DFT results

formula, space group, theory, remark, result
Ti4AuZn, "P4/mmm, #123", DFT (r2SCAN), -, V/N 16 Å^3/atom
Y2BeAlBO7, "P2_1, #4", hybrid DFT (HSE06), -, calculated band gap 6.8 eV
Sr3Ga4Al7, "C2/m, #12", DFT (r2SCAN), -, optical reflectivity R at 450 nm 65 %; optical reflectivity R at 550 nm 63 %; optical reflectivity R at 633 nm 61 %; optical reflectivity R at 650 nm 61 %
SrAg2GeS4, "I222, #23", DFT (r2SCAN), -, effective mass of electrons 0.28 m₀
Ti2Nb6Ru, "C2/m, #12", DFT (r2SCAN), -, electron occupation of the 3d subshell per titanium atom 2.8; band center ε_3d − EF of occupied Ti states -1.47 eV; electron occupation of the 4d subshell per niobium atom 4.3; band center ε_4d − EF of occupied Nb states -1.80 eV; electron occupation of the 4d subshell per ruthenium atom 7.3; band center ε_4d − EF of occupied Ru states -2.72 eV
VCrNiPt, "Pmmm, #47", DFT (r2SCAN), "metallic, and in good metals electrons carry most of the heat", K/G 1.65; longitudinal acoustic velocity 5.37 km/s; transverse acoustic velocity 3.11 km/s; average acoustic velocity 3.45 km/s; Debye temperature θD 437 K; lower limit of lattice thermal conductivity 1.2 W/(m K)
Mg14ZnVO16, "P4/mmm, #123", r2SCAN+U, -, modulus of elasticity in shear 129 GPa; elastic modulus (E) 309 GPa; Poisson's coefficient ν 0.20; ρ_calc 3.94 g/cm3; bulk modulus (K) 170 GPa; universal anisotropy 0.09
TaSnSb, "Fddd, #70", DFT (r2SCAN), -, unscreened plasma energy of the conduction electrons 2.96 eV; minimum unscreened ħω_p over polarizations 2.51 eV; lowest plasmon energy 16.98 eV; solar-weighted absorptance of an optically thick sample 46 %; luminous transmittance T_lum for a 10 nm thin film 17 %; spectral extent of optical hyperbolicity 0.00 eV
olivine Mn2GeS4, -, r2SCAN shifted to the HSE06 gap, -, calculated onset–gap separation (E_onset − E_gap) 0.48 eV; photon energy at which the direct absorption coefficient reaches 10 μm⁻¹ 3.31 eV; direct-transition absorption coefficient α(589 nm) 0.00 per μm; η_max of an ideal 0.5 μm thick solar cell (direct transitions only) 8.6 %
Cs2RbKBr4, "P2/m, #10", hybrid DFT (HSE06), -, calculated band gap 5.5 eV
Sc2Pt2In, "Immm, #71", DFT (r2SCAN), -, modulus of elasticity in shear 40.9 GPa; elastic modulus (E) 111 GPa; Poisson's coefficient ν 0.36; ρ_calc 10.2 g/cm3; bulk modulus (K) 125 GPa; universal anisotropy 1.5
SrCoN, "Pnma, #62", DFT (r2SCAN), -, "plasma frequency 2.88 eV; root-mean-square Fermi velocity 5.06 ×10⁵ m/s; bulk resistivity × electron mean free path 30.7 ×10⁻¹⁶ Ω m²; ωp,min 0.29 eV; Drude plasma energy (maximum over directions) 4.97 eV; ρλ product along the best axis 10.4 ×10⁻¹⁶ Ω m²"
Zr2TaIn, "P4/mmm, #123", DFT (r2SCAN), -, bulk modulus B0 115 GPa
VFeNiRu, Pmmm, DFT (r2SCAN), -, electric field gradient Vzz at V -0.76 ×10²¹ V/m²; asymmetry parameter η of the V EFG tensor 0.11; size of the V NMR quadrupolar coupling CQ 0.951 MHz; highest nuclear quadrupole resonance frequency of vanadium 0.204 MHz; electric field gradient Vzz at Fe -3.14 ×10²¹ V/m²; asymmetry parameter η of the Fe EFG tensor 0.43
C18H28CoN14O2S2, "P-1, #2", r2SCAN+rVV10, -, NV (300 K) 5.1e+20 cm⁻³; energy offset ΔE to the next same-spin valence band 0.06 eV; magnitude of the VBM offset between spin channels 0.46 eV
Fr2VS2, "Ibam, #72", r2SCAN+rVV10, -, electric field gradient Vzz at S 0.34 ×10²¹ V/m²; asymmetry parameter η of the S EFG tensor 0.57; size of the S NMR quadrupolar coupling CQ 0.576 MHz; highest nuclear quadrupole resonance frequency of sulfur 0.303 MHz